DFT results

At the HSE12s level, dhcp Pd in No. 194 (+0.8% uniaxial strain parallel to [11-20]) (remark: without LO-TO splitting) shows a highest zone-center phonon of 223 cm⁻¹.

According to optB88-vdW, fluorite-type PtSn2 in Fm-3m (+2% biaxial strain in the (111) plane) has a computed band gap of 0.00 eV.

At the HSE06 level, Sc2Co3Ga in R-3m (-1% uniaxial strain along [1-100]) shows a density of states within about 0.2 eV of the Fermi level of 0.468 states/eV per atom, an energy relative to the unstrained cell of 0.673 meV/atom and a uniaxial stress, positive in tension of -1.517 GPa.

According to r2SCAN, K2In2PbSn in No. 99 has a lattice constant a of 4.893 Å, a lattice constant c of 8.574 Å, a density of 5.127 g/cm³, a mean distance to the nearest neighbour of 3.242 Å and a mean distance from K to its 9 nearest neighbours of 3.715 Å.

According to PBEsol, LiInS2 in No. 141 has a bulk modulus of 54 GPa.

At the r2SCAN level, LaIn2Al in No. 123 shows a formation energy of -0.46 eV per atom.

According to HSE06, HfV2S4 in No. 74 has a largest spin moment on one atom of 2.467 μB.

At the r2SCAN+D3(BJ) level, InSbSeTe2 in C2/m (+3% uniaxial strain along [010]) shows a volume of 30.7 Å³ per atom.